Calculated properties

r²SCAN run on amorphous Ga2O3, Ga atom (bonded to 4 O; 3.47 Å from the defect) at an O vacancy (charge +2; the missing O was bonded to 2 Ga; nearest metals Ga at 2.4 Å, Ga at 2.7 Å, Ga at 3.0 Å, Ga at 3.3 Å and Ga at 3.5 Å) (remark: such values missed their lab check; a learned potential made the glass) finished: C_Q(⁷¹Ga) = -12.7 MHz, electric-field-gradient (EFG) asymmetry η = 0.51
r2SCAN with semicore states run on low-density amorphous InGaZnO4 (4.75 g/cm³), Ga atom (bonded to 4 O at 1.83 to 1.88 Å) (the higher in coupling of 2 such), defect-free, melt-quenched sample 3 (remark: such values missed their lab check; a learned potential made the glass; the sign means little, as η is near 1) finished: C_Q(⁷¹Ga) = -18.5 MHz
r²SCAN run on a-Ga-Zn-O (cation ratio Ga:Zn = 2:1), Ga atom (bonded to 4 O at 1.81 to 1.90 Å) (the lower in coupling of 2 such), defect-free, melt-quenched sample 1 (remark: such values missed their lab check; a learned potential made the glass) finished: C_Q(⁷¹Ga) = 14.7 MHz, electric-field-gradient (EFG) asymmetry η = 0.87
LAK on r2SCAN geometries run on amorphous In-Ga-Zn-O (In:Ga:Zn = 2:1:1), Ga atom (bonded to 5 O and 1 H; to 5 O without the defect; 2.05 Å from the defect) at interstitial H (charge -1; as H on metal; nearest metals Zn at 1.5 Å, Ga at 2.1 Å, In at 2.6 Å, In at 3.2 Å and Ga at 3.5 Å) (remark: such values missed their lab check; a learned potential made the glass; usually not the lowest form at this charge) finished: C_Q(⁷¹Ga) = 16.3 MHz
HSE06 on r2SCAN geometries run on a-Ga-Zn-O (cation ratio Ga:Zn = 5:1), Ga atom (bonded to 4 O; 3.61 Å from the defect) at an O vacancy holding one H (charge -1; as H on metal; the missing O was bonded to 2 Ga and 2 Zn; nearest metals Ga at 1.4 Å, Ga at 1.7 Å, Ga at 2.1 Å, Ga at 3.0 Å and Ga at 3.6 Å) (remark: such values missed their lab check; a learned potential made the glass; metals trap two of the electrons, and in HSE06 such forms are almost never as stable as charge +1; the sign means little, as η is near 1) finished: C_Q(⁷¹Ga) = -7.5 MHz
r2SCAN with semicore states run on amorphous In-Ga-Zn-O (In:Ga:Zn = 1:3:2), Ga atom (bonded to 5 O at 1.84 to 2.16 Å), defect-free, melt-quenched sample 4 (remark: such values missed their lab check; a learned potential made the glass) finished: C_Q(⁷¹Ga) = 23.9 MHz
LAK on r2SCAN geometries run on amorphous In-Ga-Zn oxide (In:Ga:Zn = 2:2:1), Ga atom (bonded to 4 O; 2.91 Å from the defect) at interstitial H (charge -1; as a hydroxyl; nearest metals Ga at 2.4 Å, Zn at 2.6 Å, Zn at 2.6 Å, In at 2.8 Å and Ga at 2.9 Å) (remark: such values missed their lab check; a learned potential made the glass; it may ionize in a larger cell; metals trap two of the electrons, and in HSE06 such forms are almost never as stable as charge +1) finished: C_Q(⁷¹Ga) = 3.4 MHz
HSE06 on r2SCAN geometries run on amorphous In-Ga-Zn-O (In:Ga:Zn = 5:1:6), Ga atom (bonded to 4 O; 3.94 Å from the defect) at interstitial H (charge +1; as a hydroxyl; nearest metals Zn at 2.3 Å, In at 2.4 Å, In at 2.5 Å, Zn at 2.6 Å and In at 3.0 Å) (remark: such values missed their lab check; a learned potential made the glass) finished: C_Q(⁷¹Ga) = 19.3 MHz
LAK on r2SCAN geometries run on amorphous In-Ga-Zn-O (In:Ga:Zn = 1:1:2), Ga atom (bonded to 4 O; 3.44 Å from the defect) at an O vacancy holding one H (charge +1; as H on metal; the missing O was bonded to 2 In and 2 Zn; nearest metals Zn at 1.9 Å, In at 2.1 Å, In at 2.5 Å, Zn at 3.0 Å and Ga at 3.4 Å) (remark: such values missed their lab check; a learned potential made the glass) finished: C_Q(⁷¹Ga) = 16.0 MHz
LAK on r2SCAN geometries run on amorphous In-Ga-Zn-O (In:Ga:Zn = 1:3:6), Ga atom (bonded to 4 O; 3.74 Å from the defect) at interstitial H (charge -1; as H on metal; nearest metals Zn at 1.6 Å, Ga at 2.4 Å, Zn at 2.8 Å, Zn at 2.9 Å and Zn at 3.0 Å) (remark: such values missed their lab check; a learned potential made the glass; usually not the lowest form at this charge) finished: C_Q(⁷¹Ga) = -20.8 MHz
LAK on r2SCAN geometries run on amorphous In-Ga oxide (In:Ga = 1:5), Ga atom (bonded to 4 O; 3.94 Å from the defect) at an O vacancy (charge 0; the missing O was bonded to 1 In and 2 Ga; nearest metals In at 1.5 Å, Ga at 1.8 Å, Ga at 2.5 Å, Ga at 3.4 Å and Ga at 3.7 Å) (remark: such values missed their lab check; a learned potential made the glass) finished: C_Q(⁷¹Ga) = 14.0 MHz
LAK on r2SCAN geometries run on amorphous In-Ga oxide (In:Ga = 1:1), Ga atom (bonded to 4 O; 2.88 Å from the defect) at an O vacancy holding one H (charge -1; as H on metal; the missing O was bonded to 1 In and 2 Ga; nearest metals In at 1.5 Å, Ga at 1.7 Å, Ga at 2.7 Å, Ga at 3.5 Å and In at 3.7 Å) (remark: such values missed their lab check; a learned potential made the glass; metals trap two of the electrons, and in HSE06 such forms are almost never as stable as charge +1) finished: C_Q(⁷¹Ga) = 31.2 MHz
LAK on r2SCAN geometries run on amorphous In-Ga-Zn-O (In:Ga:Zn = 4:2:3), Ga atom (bonded to 4 O; 3.83 Å from the defect) at an O vacancy holding one H (charge +1; as H on metal; the missing O was bonded to 2 In and 2 Ga; nearest metals Ga at 1.8 Å, Ga at 2.1 Å, In at 2.5 Å, In at 2.5 Å and Zn at 3.2 Å) (remark: such values missed their lab check; a learned potential made the glass; the sign means little, as η is near 1) finished: C_Q(⁷¹Ga) = -8.2 MHz
HSE06 on r2SCAN geometries run on a-In-Ga-O (cation ratio In:Ga = 2:1), Ga atom (bonded to 5 O; to 6 O without the defect; 2.30 Å from the defect) at an O vacancy (charge 0; the missing O was bonded to 1 In and 2 Ga; nearest metals Ga at 2.0 Å, In at 2.1 Å, Ga at 2.3 Å, In at 2.4 Å and In at 3.2 Å) (remark: such values missed their lab check; a learned potential made the glass) finished: C_Q(⁷¹Ga) = -23.8 MHz
r²SCAN run on amorphous In-Ga-Zn-O (In:Ga:Zn = 4:1:1), Ga atom (bonded to 4 O; 2.81 Å from the defect) at an O vacancy holding two H (charge 0; as two H on metals; the missing O was bonded to 3 In and 1 Ga; nearest metals In at 2.2 Å, In at 2.2 Å, In at 2.2 Å, Ga at 2.3 Å and In at 3.1 Å) (remark: such values missed their lab check; a learned potential made the glass) finished: C_Q(⁷¹Ga) = 12.4 MHz, electric-field-gradient (EFG) asymmetry η = 0.66
HSE06 on r2SCAN geometries run on amorphous In-Ga-Zn-O (In:Ga:Zn = 1:2:1), Ga atom (bonded to 4 O; 3.81 Å from the defect) at an O vacancy holding two H (charge +2; as one H on metal and a hydroxyl; the missing O was bonded to 2 In, 1 Ga and 1 Zn; nearest metals Zn at 2.0 Å, Ga at 2.1 Å, In at 2.5 Å, In at 2.9 Å and Ga at 3.2 Å) (remark: such values missed their lab check; a learned potential made the glass) finished: C_Q(⁷¹Ga) = 15.9 MHz